Calculated properties

[transition-state theory on r2SCAN+rVV10] reduced-density amorphous SiO2, reaction Si-O + HCl → Si-Cl + H-O of one molecule with one Si-O bond, one bond selected for low E_TS, r = 1.62 Å, CN(attacked Si) = 4 O, CN(leaving O) = 2 Si, θ(Si–O–Si) = 129° (remark: not checked against measurements; the glass is a bond-switching model; may be several orders of magnitude too high; the attacked bond doesn't fully break; no tunnelling or back reaction): log10 of the rate constant in s⁻¹ from the pre-reaction complex at 25 °C = -3.8, common logarithm of the rate per bond in s⁻¹ at sorption equilibrium with 1 bar of gas at 25 °C = -5.0
[RPBE-D3//r2SCAN+rVV10] Sn(NMe2)4 adsorbed on GaN(0001), with OH on three in four of the top Ga atoms and H2O on the rest, undissociated, 0.95 molecules/nm² (remark: not checked against measurements; the slab has an unscreened polarization field; the surface is metastable, as it has a lower form): E_ad (negative values indicate attraction to the surface) = -0.89 eV
[HSE06] ordered Mg0.5Zn0.5Se (P-4m2), substitutional copper impurity at the zinc site, ordered phase of the alloy (remark: less sure for a partly filled d or f shell; a charge may not be stable; the host's gap may be too narrow; this method missed its lab check): E(+1/0) - E_VBM = 0.03 eV, E_CBM - E(+1/0) = 2.91 eV
[r2SCAN] C54 TiSi2(001)/TiN(111) (Ti-terminated) coincidence interface with P at a substitutional Si site, 1.38 nm² per solute atom, 7:19 coincidence of surface unit cells, 4.2° in-plane rotation, strain in TiN of -3.1% and -3.6%, a-axis shortest and c-axis longest (remark: this method missed its lab check; an idealized interface, with no sites tried inside the TiN; may not be fully relaxed; the host has moments that may be an artifact; the interface was relaxed in a higher electronic state; the conductor would break within itself first): Rice-Wang change in cleavage work per impurity atom (negative when embrittling), impurity left on the TiSi2 side of the cleaved interface = 0.05 eV, shift in the work of separation per unit interface area due to segregation, for cleavage leaving the solute on TiSi2 = 0.01 J/m²
[r2SCAN on r2SCAN+rVV10 geometries] Ru(0001) with 1 ML of H in fcc sites, Mo atom (in C12H31MoN4, which has no bond to the surface; bonded to 4 N) of reacted Mo(NtBu)2(NMe2)2 (turned into C12H31MoN4 (with H from the slab, with no bond to the surface)), 0.63 nm⁻² coverage (remark: other products may be lower): net Bader charge of the molybdenum atom in the ground state = 2.16 e
[LAK ΔSCF on r2SCAN geometries] amorphous In-Zn-O with In:Zn = 1:2, nearest metal to an H on metal at an O vacancy holding one H (charge -1; with two electrons trapped on metals) (remark: not checked against measurements; a learned potential made the glass; without the cell's charged background, about 0.2 eV higher per unit of positive charge; most sites may ionize in a larger cell; some sites include a lasting rearrangement of the glass; most sites are probably less stable than at charge +1): Zn 2p XPS binding-energy shift from the element's average in the defect-free film (mean over 23 Zn-occupied sites) = 0.09 eV, lowest Zn 2p chemical shift from the mean zinc binding energy in the defect-free film (23 sites where the atom is zinc) = -0.36 eV, ΔBE(Zn 2p) relative to the Zn mean in the defect-free film (max of 23 Zn sites) = 0.42 eV, Zn 2p core-level binding energy shift relative to the Zn average in the defect-free film, averaged over the 17 sites bonded to 3 O and 1 H = 0.14 eV, Zn 2p core-level binding energy shift relative to the Zn average in the defect-free film, averaged over the 6 sites bonded to 4 O and 1 H = -0.07 eV
[PBEsol on HSE06 geometries] monoclinic hafnium oxide (P21/c), niobium–vacancy defect pair (Nb_Hf–v_O), charge -1, spin 1, on the O site with 4 Hf at a mean 2.20 Å, about C1 symmetry, nucleus: Nb with 6 O at 2.12 to 2.26 Å, part of the defect and with the most spin (remark: not checked against measurements): ⁹³Nb quadrupole coupling constant e²Qq/h = -26.9 MHz
[r2SCAN] TiSi2 (titanium disilicide) (P6222), C40 structure, (0001)[-12-10] shear, all other stress components relaxed: bond length d of the most stretched Si–Si pair at a shear strain of 17.5% = 2.626 Å, bond length d of the most stretched Si–Si pair at a shear strain of 21% = 2.667 Å, bond length d of the most stretched Si–Si pair at a shear strain of 24.5% = 2.715 Å
[rev-vdW-DF2] AlH3(N(CH3)3) adsorbed on Al-terminated γ-TiAl(110) precovered with 17.5 Al per nm², surface cell area 1.37 nm²: shortest bond from adsorbate Al to surface Al = 2.65 Å, shortest H–Al bond length between adsorbate and surface = 1.71 Å, aluminum–nitrogen bond length in the adsorbate = 2.10 Å, maximum C-N bond length within the adsorbate = 1.49 Å, maximum Al-H bond length within the adsorbate = 1.82 Å
[rev-vdW-DF2//r2SCAN+rVV10] amorphous ZrF4, reaction Zr* + 4 F* + 2 SiH4(g) → Zr vacancy + ZrH2F2(g) + 2 SiH3F(g) at a top Zr atom (originally bonded to 6 F), 1.39 nm² cell (remark: r2SCAN+rVV10 missed its lab check on which materials etch; one site of one small amorphous model): energy of the overall reaction per atom removed = 4.74 eV
[LDA] antipolar o-Hf0.75Zr0.25O2 (Pbca) with Si substituted at 6.25% of the cation sites, zero stress, one Hf23Zr7Si2O64 special quasirandom structure (SQS) (remark: not checked against measurements): theoretical bandgap energy (counting any defect levels) = 3.67 eV
[HSE06] Ga on Al's site near the interface of Al2O3 on Al0.25Ga0.75N(0001), 2.8 Å into the amorphous Al2O3 from interface 1, the Ga face, (0001), of Al0.25Ga0.75N against Al2O3, at a site bonded to 6 O (remark: one site in one model): net magnetic moment (spin only) in charge state 0 = 0.00 μB, Ga–O bond length, the shortest bond of the Ga atom, in charge state 0 = 1.855 Å, atomic charge of Ga in the intrinsic atomic orbital basis, charge state 0 = 1.11 e
[HSE06] ordered Ga0.125Al0.875N (Cm), substitutional strontium impurity at the gallium site, ordered phase of the alloy (remark: a lower state may be missing; a further charge may be stable; not checked against measurements): lower limit of the stable charge states = -1 e
[HISS] C_O + F near the interface of amorphous HfO2 on amorphous In2O3, 2.3 angstroms inside the In2O3 (amorphous) from interface 1 (remark: one site in one model; one charge is only metastable; the glass itself may hold the carrier; includes a wider rearrangement of the stack; an unsure charge correction; its depth differs with its charge; the same calculation in HSE06 missed its lab check): (+5/+3) charge transition level above the a-In2O3 VBM = 3.08 eV
[r2SCAN+rVV10//rev-vdW-DF2] the reaction HfNI* + H* → HfN* + HI* on Hf/N-terminated HfN(100) (remark: the same calculation in rev-vdW-DF2 missed its lab check; freeing the products takes more than this barrier; the path's real top is probably higher; only an estimate, as no saddle converged; a reactant or product has no intact minimum): transition-state energy relative to the separately adsorbed reactants = 2.92 eV
[ωB97M-V//ωB97X-D3(BJ)] gaseous ScCl2(py), name: dichloro(pyridine)scandium (remark: not checked against measurements): adiabatic ionization energy = 5.81 eV
[r2SCAN+rVV10] ZrN(100) surface carrying 7.2 adsorbed iodine atoms per nm², with no adsorbates beforehand, 0.84 nm² surface cell (remark: from a provisional projection): mean ICOHP per I–Zr bond, added I with 2 Zr neighbours = -2.43 eV, average covalent bond order ICOBI between I and Zr for newly added I bonded to 2 Zr = 0.53
[r2SCAN] amorphous In-Ga-O with In:Ga = 1:2, Ga atom (bonded to 4 O; 3.63 Å from the defect) at an O vacancy holding one H (charge +1; as H on metal; the missing O was bonded to 1 In and 2 Ga; nearest metals Ga at 1.9 Å, In at 2.3 Å, Ga at 2.5 Å, Ga at 2.8 Å and Ga at 3.5 Å) (remark: not checked against measurements; a learned potential made the glass; without the cell's charged background, about 0.2 eV higher per unit of positive charge; with the core hole its sign may differ): initial-state contribution to the Ga 1s binding energy shift from the average over Ga atoms in the defect-free film = 0.34 eV, initial-state contribution to the Ga 1s binding energy shift, referenced to the same atom with no defect present = 0.16 eV
[RPBE//rev-vdW-DF2] reaction Mo5Si3(s) + MoCl4(g) → 2 Mo3Si(s) + SiCl4(g) (remark: this method missed its lab check, putting depositions too far uphill): reaction energy without zero-point or thermal corrections = -1.47 eV, Δ_rG at 200 °C, p_i = 1 bar for every gas = -1.22 eV, Δ_rG at 300 °C, p_i = 1 bar for every gas = -1.18 eV, Δ_rG at 400 °C, p_i = 1 bar for every gas = -1.13 eV
[HISS] F_O defect in a-In-Ga-Zn-O with a cation ratio of In:Ga:Zn = 1:3:6, where the host O had bonds of 1.93 Å to Ga and 1.96, 1.99 and 2.05 Å to Zn, Fermi level at the bottom of the conduction band, with respect to 1/2 F2 and 1/2 O2 (remark: a learned potential made the glass; not checked against measurements; one site in one model; includes a lasting rearrangement of the glass): defect formation energy E^f[X^q] for q = +1 = -0.26 eV
[ωB97M-V/C-PCM//B3LYP-D4] aqueous cleavage of the Si-N bond of Si(SiH3)(NH2)2-NHSiH3 (a cluster model of silicon-rich nitride) by HF with H3O⁺, 3 additional explicit solvent waters, etchant standard state 1 mol/L, etchant pieces together from the start, second alternative route, associative (remark: this method missed its lab check; rough, as a constrained structure stands in for a saddle; ωB97M-V's Si-N barriers are far below those from measured etch rates): ΔG‡ at 25 °C (maximum rise in G from the reactants or any prior minimum) = 51.1 kJ/mol
[r2SCAN] amorphous In2O3, H atom (neighbours In at 1.82 Å (which has 4 O), In at 2.13 Å (5 O), In at 2.44 Å (4 O); nearest O at 2.79 and 2.81 Å) at an O vacancy holding two H (charge +2; as one H on metal and a hydroxyl; the missing O was bonded to 4 In; nearest metals In at 2.0 Å, In at 2.3 Å, In at 2.4 Å, In at 2.9 Å and In at 4.0 Å) (remark: such values missed their lab check, which had only other elements; a learned potential made the glass): C_Q(²H) = 0.041 MHz, asymmetry parameter η of the electric field gradient tensor = 0.47
[transition-state theory on r2SCAN+rVV10] glassy TeO2, reaction Te-O + H2O → Te-OH + H-O of one molecule with one Te-O bond, for one representative 2.02 Å Te–O bond, attacked Te coordinated by 4 O, leaving O by 2 Te, Te–O–Te angle 119° (remark: not checked against measurements; a learned potential made the glass; may be several orders of magnitude too high; the attacked bond doesn't fully break; no tunnelling or back reaction): log10 of the rate constant in s⁻¹ from the pre-reaction complex at 25 °C = 0.6, common logarithm of the rate per bond in s⁻¹ at sorption equilibrium with 1 bar of gas at 25 °C = -9.2
[PBEsol] AlN(0001) with a full mixed monolayer on the first-layer Al atoms (75% OH, 25% H2O), band of the Al-O stretch of OH bonded to Al (mixed with the bend of OH bonded to Al; motion of the slab's own bonds; the higher in wavenumber of 2 such; 2 modes per cell), cell area 1.0 nm² (remark: not checked against measurements; the slab has an unscreened polarization field): per-cell infrared absorption intensity for light polarized normal to the surface = 180 km/mol